Calculated properties

According to DFT-HSE06, a neutral C interstitial in ScCaSe2 in P4/nmm (supercell of 32 atoms) has a DOS within ~0.4 eV of E_F of 0.232 states/eV per atom.
According to DFT-HSE06, an Ag-on-Pd substitution in PdCoLa2C in P4/mmm (substitution level 1/6) has a DOS within ~0.4 eV of E_F of 0.414 states/eV per atom.